DFT results

DFT (PBEsol) predicts that Cu substituting for Mo at the coincidence interface of tetragonal MoSi2(110) with Ta-terminated WC-type TaN(0001) (one solute atom per 0.71 nm², matched at 4:9 surface cells, rotated by 0.1°, TaN strained by 2.8% and 2.5%) (remark: the same calculation in r2SCAN missed its lab check; an idealized interface, with no sites tried inside the TaN; the conductor would break within itself first) has a solute-induced change in the work of separation per solute atom in the Rice-Wang model, solute on the TaN side after fracture (negative = embrittling) of 0.55 eV.
r2SCAN meta-GGA gives the Ti_Si substitutional defect at the (111) twin boundary in MnP-type NiSi (one solute atom per 1.14 nm²) (remark: not checked against measurements; the cut leaves faces that lie above the crystal's plain ones) a Rice-Wang change in work of separation per solute atom, solute left in its as-cleaved position (negative if embrittling) of -0.27 eV, a change in ideal work of separation per area, solute remaining where cleavage leaves it of -0.04 J m-2 and an energy to transfer the solute from a substitutional site in bulk NiSi to the free-surface site where cleavage leaves it of -0.70 eV.
DFT (PBEsol) gives S at the coincidence interface of Ru(0001) with N-terminated WC-type TaN(0001) (one solute atom per 1.01 nm², matched at 16:13 surface cells, rotated by 13.9°, TaN strained by 2.2% and 2.2%) (remark: the same calculation in r2SCAN missed its lab check; an idealized interface, with no sites tried inside the TaN; the fracture surfaces are metastable) a solute-induced change in the work of separation per solute atom in the Rice-Wang model, solute on the TaN side after fracture (negative = embrittling) of -1.06 eV.
DFT (PBEsol) gives Pd at the coincidence interface of Cu(111) with Ta-terminated rock-salt TaN(111) (one solute atom per 0.72 nm², matched at 13:9 surface cells, rotated by 13.9°, TaN strained by -2.3% and -2.3%) (remark: the same calculation in r2SCAN missed its lab check; an idealized interface, with no sites tried inside the TaN; the partner has distorted; the conductor would break within itself first) a solute-induced change in the work of separation per solute atom in the Rice-Wang model, solute on the TaN side after fracture (negative = embrittling) of -0.48 eV.
DFT (PBEsol) predicts that Au-doped Σ13 (510)[001] symmetric tilt grain boundary in bcc Mo (one solute atom per 0.76 nm²) (remark: only its sign in r2SCAN was checked against measurements) has a Rice-Wang embrittlement energy per solute atom, signed negative for embrittlers and positive for cohesion enhancers, solute at its lowest-energy site on either fracture surface of -1.28 eV.
r2SCAN meta-GGA predicts that Br at the coincidence interface of Cu(111) with β-Si3N4(0001) (one solute atom per 0.50 nm², matched at 9:1 surface cells, rotated by 0°, Si3N4 strained by -0.3% and -0.3%) (remark: this method missed its lab check; an idealized interface, with no sites tried inside the Si3N4; may not be fully relaxed; the conductor would break within itself first; the fracture surfaces are metastable; includes a transfer of charge that parted faces wouldn't have) has a solute-induced change in the work of separation per solute atom in the Rice-Wang model, solute on the Si3N4 side after fracture (negative = embrittling) of -2.04 eV and a solute-induced change in the work of separation per unit area, with the solute left on the Si3N4 fracture surface of -0.66 J m-2.
DFT (PBEsol) gives W-site Ta at the symmetric tilt grain boundary with (114) boundary plane and [1-10] tilt axis in C11b WSi2 (one solute atom per 0.82 nm²) (remark: not checked against measurements) a Rice-Wang embrittlement energy per solute atom, signed negative for embrittlers and positive for cohesion enhancers, solute at its lowest-energy site on either fracture surface of -0.04 eV.
DFT (PBEsol) predicts that Cu in place of Si at the WSi2(110) (tetragonal) / TiN(111) (Ti-terminated) coincidence interface (one solute atom per 0.71 nm², matched at 4:9 surface cells, rotated by 0.2°, TiN strained by 1.2% and 0.4%) (remark: the same calculation in r2SCAN missed its lab check; an idealized interface, with no sites tried inside the TiN; the conductor would break within itself first) has a solute-induced change in the work of separation per solute atom in the Rice-Wang model, solute on the WSi2 side after fracture (negative = embrittling) of -0.39 eV.
r2SCAN meta-GGA predicts that V at the Ru(0001)/TiN(111) coincidence interface with Ti-terminated TiN (one solute atom per 1.01 nm², matched at 16:13 surface cells, rotated by 13.9°, TiN strained by 0.3% and 0.3%) (remark: this method missed its lab check; an idealized interface, with no sites tried inside the TiN; the conductor would break within itself first) has a solute-induced change in the work of separation per solute atom in the Rice-Wang model, solute on the TiN side after fracture (negative = embrittling) of 1.51 eV and a solute-induced change in the work of separation per unit area, with the solute left on the TiN fracture surface of 0.24 J m-2.
DFT (PBEsol) gives Ti at the Σ9 symmetric tilt grain boundary with [1-10] tilt axis and (114) habit plane in fcc Ir (one solute atom per 1.25 nm²) (remark: only its sign in r2SCAN was checked against measurements; the parted cell's thin grains changed as it relaxed) a Rice-Wang change in work of separation per solute atom, solute left in its as-cleaved position (negative if embrittling) of 0.52 eV.
DFT (PBEsol) gives P in place of Al at the Al3Sc(111)/SiC(111) (3C polytype, Si-terminated) coincidence interface (one solute atom per 1.16 nm², matched at 4:13 surface cells, rotated by 13.9°, SiC strained by 4.1% and 4.1%) (remark: the same calculation in r2SCAN missed its lab check; an idealized interface, with no sites tried inside the SiC; the conductor would break within itself first; includes a transfer of charge that parted faces wouldn't have) a solute-induced change in the work of separation per solute atom in the Rice-Wang model, solute on the SiC side after fracture (negative = embrittling) of -0.13 eV.
r2SCAN meta-GGA gives Ag segregant at the coincidence interface between Rh(111) and β-Si3N4(0001) (one solute atom per 1.56 nm², matched at 25:3 surface cells, rotated by 30°, Si3N4 strained by 2% and 2%) (remark: this method missed its lab check; an idealized interface, with no sites tried inside the Si3N4; the host has moments that may be an artifact; the fracture surfaces are metastable) a change in Griffith work of interfacial separation per solute atom (Rice-Wang, negative if embrittling), solute on the rhodium fracture surface of -0.04 eV and a Δ(2γ_int), solute on the Rh fracture surface of 0.00 J m-2.
RPBE gives W replacing Al at the (211) twin in θ CuAl2 (one solute atom per 0.74 nm²) (remark: not checked against measurements) a Rice-Wang change in work of separation per solute atom, solute left in its as-cleaved position (negative if embrittling) of 1.54 eV.
RPBE predicts that Ti_Co at the Σ9 (221)[1-10] STGB in fluorite-structured CoSi2 (one solute atom per 1.27 nm²) (remark: not checked against measurements; the fracture surfaces are metastable) has a Rice-Wang embrittlement energy per solute atom, signed negative for embrittlers and positive for cohesion enhancers, solute at its lowest-energy site on either fracture surface of 0.64 eV.
DFT (PBEsol) gives Ta-doped Σ11 (332)[1-10] symmetric tilt grain boundary in fcc Cu (one solute atom per 1.20 nm²) (remark: only its sign in r2SCAN was checked against measurements) a Rice-Wang change in work of separation per solute atom, solute left in its as-cleaved position (negative if embrittling) of 0.78 eV.
DFT (PBEsol) predicts that Nb substituting for Rh at the Σ3 (111)[1-10] symmetric tilt grain boundary in RhAl with the CsCl structure (one solute atom per 0.61 nm²) (remark: not checked against measurements; the fracture surfaces are metastable) has a Rice-Wang embrittlement energy per solute atom, signed negative for embrittlers and positive for cohesion enhancers, solute at its lowest-energy site on either fracture surface of -0.20 eV.